Task: estimate the GGA-PBEsol result for Ru interstitial migration in 3C-silicon carbide (space group No. 216) (path: the lowest for long-range travel, charge +2) (remark: a rival form or path lies close; not checked against measurements).
Answer: lowest principal value of the saddle's elastic dipole less the ground state's orientation average (positive if it expands the crystal) -3.2 eV, middle principal value of the saddle's elastic dipole less the ground state's orientation average (positive if it expands the crystal) 3.1 eV and highest principal value of the saddle's elastic dipole less the ground state's orientation average (positive if it expands the crystal) 12.0 eV

Q: What does r2SCAN meta-GGA give for Mn interstitial migration in monoclinic hafnia (space group No. 14) (path: the lowest for long-range travel along one line, charge +2) (remark: a change of spin could lower the barrier; the supercell may bias an open shell's anisotropy; not checked against measurements)?
A: The lowest principal value of the saddle's elastic dipole less the ground state's orientation average (positive if it expands the crystal) is 0.9 eV, the middle principal value of the saddle's elastic dipole less the ground state's orientation average (positive if it expands the crystal) is 8.4 eV and the highest principal value of the saddle's elastic dipole less the ground state's orientation average (positive if it expands the crystal) is 20.2 eV.